First-principles data

* bismuth arsenide, film with its surfaces parallel to the (100) planes, film thickness ~11 Å: r²SCAN electronic density of states near the Fermi level (within about 0.2 eV) 0.105 states/eV per atom
* LaTe3 in Cmcm: LDA electronic density of states near the Fermi level (within about 0.2 eV) 0.250 states/eV per atom
* Heusler LuCu2In: PBE+D3 electronic density of states near the Fermi level (within about 0.2 eV) 0.352 states/eV per atom, average electron speed at the Fermi level 7.212 10⁵ m/s
* (11-20) Au1 Ge1 Lu1 surface in P6_3mc, No. 186, d_slab = 8.9 Å: GGA-PBE (remark: doubtful) electronic density of states near the Fermi level (within about 0.2 eV) 0.273 states/eV per atom
* In1 Pb1, film with its surfaces parallel to the (010) planes, approximately 10 Å thick, {110} in cubic notation: LDA (remark: doubtful) electronic density of states near the Fermi level (within about 0.2 eV) 0.523 states/eV per atom
* In2B in Pnnm, (001) surface, 9.5 Å film: PBE+D4 electronic density of states near the Fermi level (within about 0.2 eV) 0.425 states/eV per atom
* CoCu3 in Pmmm, (110) surface, 6.1 Å film: GGA-PBEsol electronic density of states near the Fermi level (within about 0.2 eV) 0.847 states/eV per atom, spin polarisation near the Fermi level -56.10 %, maximum spin magnetic moment on a single atom 1.537 Bohr magnetons
* (100) ordered Zr0.5Ti0.5GeSi surface in C2, No. 5, d_slab = 8.7 Å: rSCAN electronic density of states near the Fermi level (within about 0.2 eV) 0.448 states/eV per atom
* Nb1 V1, film with its surfaces parallel to the (010) planes, film thickness ~14 Å, {110}-oriented with respect to the parent cubic axes, Ti in place of the outermost V: GGA-PBE electronic density of states near the Fermi level (within about 0.2 eV) 1.553 states/eV per atom
* (11-20) C1 Si3 surface in P3m1, No. 156, d_slab = 10.1 Å: GGA-PBEsol electronic density of states near the Fermi level (within about 0.2 eV) 0.182 states/eV per atom
* (111) Au1 Cd3 surface in Pm-3m, No. 221, d_slab = 9.8 Å: revPBE (remark: doubtful) electronic density of states near the Fermi level (within about 0.2 eV) 0.319 states/eV per atom
* Pd1 Pt1 S4 in P2/m, No. 10: PBE+D3(BJ) electronic density of states near the Fermi level (within about 0.2 eV) 0.226 states/eV per atom
* ordered TiCl1.5Br1.5 in Cm, No. 8: optB88-vdW (remark: doubtful) electronic density of states near the Fermi level (within about 0.2 eV) 0.443 states/eV per atom, spin polarisation near the Fermi level 99.82 %
* (100) Ni1 Pd1 Si2 surface in P2_1, No. 4, d_slab = 9.0 Å: GGA-PBE electronic density of states near the Fermi level (within about 0.2 eV) 0.376 states/eV per atom
* Ag1 La1 Sb2 in P4/nmm, No. 129: GGA-PBEsol (remark: doubtful) electronic density of states near the Fermi level (within about 0.2 eV) 0.264 states/eV per atom
* VSiC2 in P3m1, (11-20) surface, 7.8 Å film: LDA electronic density of states near the Fermi level (within about 0.2 eV) 0.362 states/eV per atom
* (001) simple cubic germanium surface in Pm-3m, No. 221, d_slab = 16.3 Å: r²SCAN electronic density of states near the Fermi level (within about 0.2 eV) 0.429 states/eV per atom
* (110) fcc ruthenium metal surface, d_slab = 9.3 Å: GGA-PBEsol electronic density of states near the Fermi level (within about 0.2 eV) 1.334 states/eV per atom
* (100) Mo1 Te8 Zr1 surface in P422, No. 89, d_slab = 19.7 Å: revPBE electronic density of states near the Fermi level (within about 0.2 eV) 0.619 states/eV per atom
* TaW2Mo in C2/c, (001) surface, 9.0 Å film: WC electronic density of states near the Fermi level (within about 0.2 eV) 0.672 states/eV per atom
* (100) C1 N1 Zr4 surface in Cmmm, No. 65, d_slab = 7.6 Å: GGA-PBEsol electronic density of states near the Fermi level (within about 0.2 eV) 0.763 states/eV per atom
* Ca1 Cu2 Si2 in I4/mmm, No. 139: r²SCAN electronic density of states near the Fermi level (within about 0.2 eV) 0.291 states/eV per atom
* (11-20) Li1 Ni1 O1 S1 surface in R3m, No. 160, d_slab = 9.1 Å: PBE+U electronic density of states near the Fermi level (within about 0.2 eV) 0.337 states/eV per atom
* Se1 Te1 Zr1 in P3m1, No. 156, ultrathin sheet, 1 ML: PBE+D3(BJ) electronic density of states near the Fermi level (within about 0.2 eV) 0.262 states/eV per atom